DFT results

1. SrScS2F (space group P4/mmm): r2SCAN meta-GGA electron Fröhlich coupling constant 2.25, binding energy of the electron polaron 87 meV, electron polaron effective mass 0.68 m_0, hole–LO-phonon Fröhlich coupling αh 2.52, h⁺ polaron binding energy 98 meV, effective mass of the hole polaron 0.95 m_0
2. CdAl4As4Se (space group R3m): r2SCAN meta-GGA electron Fröhlich coupling constant 0.351, binding energy of the electron polaron 13 meV, electron polaron effective mass 0.37 m_0, hole–LO-phonon Fröhlich coupling αh 0.452, h⁺ polaron binding energy 17 meV, effective LO phonon energy ħω_LO 38 meV